First-principles data

Within HSE06 on r2SCAN geometries, a Zn atom (bonded to 4 O; 3.59 Å from the defect) at an O vacancy (charge 0; the missing O was bonded to 2 In and 2 Zn; nearest metals In at 1.6 Å, In at 1.9 Å, Zn at 2.4 Å, Zn at 3.1 Å and Ga at 3.6 Å) in a-InGaZnO4 (low density, 5.53 g/cc) (remark: such values missed their lab check; a learned potential made the glass) is found to have a C_Q(⁶⁷Zn) of 37.3 MHz.
A Zn atom (bonded to 3 O; to 4 O without the defect; 1.78 Å from the defect) at an O vacancy (charge 0; the missing O was bonded to 4 Zn; nearest metals Zn at 1.5 Å, Zn at 1.8 Å, Zn at 1.9 Å, Zn at 2.8 Å and Zn at 3.3 Å) in amorphous In-Ga-Zn oxide (In:Ga:Zn = 1:1:4) was studied in LAK on r2SCAN geometries (remark: such values missed their lab check; a learned potential made the glass; the sign means little, as η is near 1), where its C_Q(⁶⁷Zn) equals -14.0 MHz.